Formula  Symmetry  System  Method  Result
monoclinic Sr2PtSn3  Cm  119Sn Mössbauer spectrum  r2SCAN meta-GGA  mean isomer shift δ with respect to CaSnO3 or SnO2 2.10 mm/s
monoclinic SrV4O8  C2/m  -  r2SCAN+U  electron effective mass along a 2.0 m0; effective electron mass in the b direction 3.5 m0